Computed values

compound  case  theory  remark  result
fluorine at the coincidence-lattice interface between the (001) faces of Mo and TiN  1 solute per 0.79 nm², 8:9 surface unit cell match, twist angle 45°, TiN strain -0.7% and -0.7%  DFT-PBEsol  the same calculation in r2SCAN missed its lab check; an idealized interface, with no sites tried inside the TiN  Rice-Wang change in the work of separation per solute atom (negative if embrittling) (solute on the TiN fracture surface) -1.79 eV
H in-diffusion saddle point for the Si termination of IrSi(011)  axes b < a < c, the most weakly bound atom of an adsorbed layer of 10.2 H atoms/nm² (8 per cell), with the others left on the surface, between its most stable site up to 2.15 Å deep and that 2.15 to 4.3 Å deep  rev-vdW-DF2  a whole plane shifted sideways, so it may depend on the slab's size  height of H above the clean surface's top atoms -3.74 Å; distance from H to the nearest Si 1.71 Å; distance from H to the nearest Ir 1.71 Å; distance from H to the nearest other H of the layer 4.63 Å; Bader charge of H -0.32 e
a-InGaZnO₄ model prepared by cooling at 270 K/ps  O atom (bonded to 1 In and 2 Ga; 2.74 Å from the defect) at interstitial H (charge -1; as H on metal; nearest metals Ga at 1.7 Å, Ga at 1.8 Å, Ga at 2.5 Å, In at 2.8 Å and Ga at 3.2 Å)  DFT-r2SCAN  not checked against measurements; a learned potential made the glass; usually not the lowest form at this charge; includes a lasting rearrangement of the glass; without the cell's charged background, about 0.2 eV higher per unit of positive charge; with the core hole its sign may differ  initial-state O 1s binding-energy shift (relative to its element's mean in the defect-free film) -0.43 eV; initial-state O 1s binding-energy shift (relative to the same atom without the defect) -0.23 eV
TiO₂ in the rutile structure with Al on 2 of the Ti sites and 1 O site left vacant in 16 formula units  lowest-energy config. found, (001) film, ε_biaxial = +2%, SG Cm  r2SCAN+rVV10  not checked against measurements; the rutile cell can't hold a distortion that may lower it  share of O in the valence band edge 0.97; share of Ti in the conduction band edge 0.94; share of O in the conduction band edge 0.06